At the r2SCAN meta-GGA level, cubic IrMoNbTi [F$\bar{4}$3m] shows an E$_{form}$ of -0.6 eV/atom.